HSE06 on r2SCAN geometries predicts that an O atom (bonded to 1 Ga and 2 Zn at 1.82 to 1.95 Å) in low-density amorphous InGaZnO₄ (4.75 g/cm³) (quenched, defect-free, sample ID 7) (remark: such values missed their lab check; a learned potential made the glass) has a C_Q(¹⁷O) of 4.82 MHz.